Computed values

formula	symmetry	functional	magnetic moment [μ_B/atom]
CrTaF₆	Fm3̄m	vdW-DF-cx	0.57